Simulation summary

- Ni₂As in Fm3̄m: SOGGA heat of formation -0.2 eV/atom
- Ag₂PbBr₄ in C2/m: DFT (LDA) directionally averaged hole effective mass (harmonic mean) 1.720 m_e
- chalcopyrite cadmium silicon diarsenide, manganese on the cadmium site (MnCd), 1/8 substitution: DFT (LDA) net μ_spin per cell 5 μB, largest local spin magnetic moment μ_spin 4.540 μB
- In₄Ga₂AlP₇ in Cm, neutral missing gallium atom (VGa) (site 1 of 2), 42 atoms per supercell, pure elements as reference: hybrid DFT (HSE06) (remark: doubtful: it includes the strain energy of another functional's geometry) formation enthalpy 5.7 eV
- magnesium boronitride in P4/mmm, antimony on the boron site (SbB), 1/8 substitution: PET-OMat-S (machine-learned potential) substitutional energy 5.8 eV
- LaAu3In4 in P4/mmm, Pd substituting for Au (5-fold site), 1 in 12: HSEsol density of states within about 0.4 eV of the Fermi energy 0.358 states/eV per atom
- SrAu₂SnS₄ (010) surface in I222, 15.2 Å thick film: DFT (r2SCAN) valence band maximum below the vacuum level 5.7 eV
- α-BaCu₂S₂, neutral missing sulfur atom (VS) (site 2 of 2), 40 atoms per supercell, pure elements as reference: DFT (PBEsol) formation enthalpy 3.3 eV